Simulation summary

Q: What does HSE06 give for Sn4CdHgSe2Te4 in C2 (remark: doubtful: it includes the strain energy of another functional's geometry)?
A: The ΔE_mix vs. Imm2 Sn2HgSeTe2 and Imm2 Sn2CdSeTe2 is 3.732 meV atom⁻¹.

Task: estimate the PBEsol result for Ti_Al[0] in Al2Mo3Ti3 in R32, #155 (32-atom cell, from the pure elements).
Answer: formation energy E_f 0.71 eV